Simulation summary

## rock-salt holmium mononitride
r2SCAN results
formation energy: -2.0 eV per atom
experiment: formation enthalpy -356 kJ/mol (rock salt)

## orthorhombic TaWS4 (space group No. 25)
rev-vdW-DF2 results
formation energy: -1.0 eV per atom